Crystal  Symmetry  System  Method  Remark  Result
Ta2Fe3Ga  P63/mmc  (10-10) surface, 4.2 Å film  DFT-HSE06  doubtful  electron work function 4.17 eV
Sc3ZnGa2  P4/mmm  Si substituting for Ga, 1 in 8  AM05  -  density of states within about 0.4 eV of the Fermi energy 0.586 states/eV per atom
SiN2  Pa-3  Se substituting for Si, 1 in 16  DFT-HSE06  -  theoretical max. energy gap near EF 3.245 eV; theoretical occupied-unoccupied gap 3.245 eV
monoclinic Si3CSn2  Cm, No. 8  -  DFT-PBEsol  without LO-TO splitting  highest phonon wavenumber at q = 0 (without LO–TO splitting) 776 cm⁻¹
hexagonal intermetallic SrLa2Cu6  P6/mmm, No. 191  (10-10) face, 12.8 Å film  DFT-PBEsol  -  electron work function 3.35 eV
tantalum niobium phosphide Ta2NbP3  -  slab model of the (10-10) surface, about 10 Å thick ({11-20} on the underlying hexagonal axes), with W for the outermost Ta  DFT-PBEsol  -  density of states within about 0.2 eV of the Fermi energy 0.622 states/eV per atom
Al2V2O7  C2/c  (001) surface, 14.5 Å film  MGGAC  -  VBM depth below vacuum 5.22 eV
intermetallic MnIr5  -  slab model of the (010) surface, about 11 Å thick, with Pt for the outermost Ir  BEEF-vdW  -  magnetic moment per atom 0.53 Bohr magnetons per atom
CaGe2O5  P-1  Zn substituting for Ge (site 3 of 3), 1 in 8  DFT-r2SCAN  -  total spin moment per cell 2 μB; maximum atom-resolved spin moment 0.451 μB
tetragonal intermetallic Nb3Ru4Cu  I4/mmm, No. 139  (100) face, 11.0 Å film  N12  doubtful: it includes the strain energy of another functional's geometry  surface energy 2.55 J m⁻²
Zn2Al7  P-31m  -  DFT (LDA)  -  density of states within about 0.2 eV of the Fermi energy 0.346 states/eV per atom
tetragonal iron germanide Fe4Ge  I4/m, No. 87  -  DFT-PBEsol  -  elastic stiffness c13 175.4 GPa; elastic stiffness c33 246.3 GPa; elastic stiffness c44 136.2 GPa; maximum atom-resolved spin moment 2.104 μB; νH 0.324; speed of sound (longitudinal, polycrystalline) 5.949 km/s
trigonal Hf2Ta2CN3  P-3m1, No. 164  -  DFT-PBEsol  -  density of states within about 0.2 eV of the Fermi energy 0.317 states/eV per atom; Voigt–Reuss–Hill shear modulus 170.2 GPa; Young's modulus E in the Hill approximation 432.4 GPa; elastic stiffness c11 584.1 GPa; elastic stiffness c12 179.1 GPa; elastic stiffness c13 171.5 GPa
tetragonal yttrium silver selenide YAgSe2  P-42_1m, No. 113  (001) face, 4.3 Å film  rSCAN  doubtful: it includes the strain energy of another functional's geometry  surface energy 0.32 J m⁻²
tetragonal ordered Sr0.5Ca0.5Si2  I-4m2, No. 119  -  DFT-r2SCAN  -  ΔHf -0.40 eV per atom
tetragonal intermetallic NiCuZnAl  P4mm, No. 99  (110) face, 6.1 Å film  r²SCAN+rVV10  -  theoretical VBM–CBM gap 0.00 eV